{"compound": "Ru4VSc3", "space_group": "P4/mmm, #123", "method": "optB86b-vdW", "average volume per atom [A^3/atom]": 15.4}
{"compound": "TiAuAl", "space_group": "F-43m", "method": "EAM (force field)", "average volume per atom [A^3/atom]": 20.7}
{"compound": "Cd2MgTe3", "space_group": "Pm, #6", "method": "PBEsol+D3(BJ)", "average volume per atom [A^3/atom]": 33.3}
{"compound": "Cd3MgTe4", "space_group": "Amm2, #38", "method": "DFT-LDA", "average volume per atom [A^3/atom]": 32.5}
{"compound": "HgCd3Se2STe", "space_group": "Cm, #8", "method": "SG4", "average volume per atom [A^3/atom]": 28.9}
{"compound": "In2BiAs", "space_group": "I-42d", "method": "PET-OMAD-S (machine-learned potential)", "average volume per atom [A^3/atom]": 32.7}
{"compound": "Zn2Cd3Se4Te", "space_group": "Imm2, #44", "method": "r2SCAN meta-GGA", "average volume per atom [A^3/atom]": 27.3}
{"compound": "Al4MgSr", "space_group": "P6/mmm, #191", "system": "ε_[11-20] = +1%, uniaxial", "method": "HSE06 hybrid DFT", "average volume per atom [A^3/atom]": 22.5}
{"compound": "AlNaO2", "space_group": "I-42d, #122", "method": "DFT-LDA", "average volume per atom [A^3/atom]": 11.7}
{"compound": "Ta2NbRu", "space_group": "P4/mmm", "system": "-2.25% biaxial strain in the (100) plane", "method": "OFR2", "average volume per atom [A^3/atom]": 16.1}
{"compound": "Al4Se3S", "space_group": "Cm", "method": "BEEF-vdW", "average volume per atom [A^3/atom]": 26.1}
{"compound": "TlNa2PSe4", "space_group": "I-42m, #121", "system": "4 GPa", "method": "GGA-PBEsol", "average volume per atom [A^3/atom]": 23.8}